First-principles data

compound, symmetry, theory, remark, γ_surf [J/m^2]
Be2InGa3Sn2As8 (120), P2, r2SCAN, may be polar, 0.8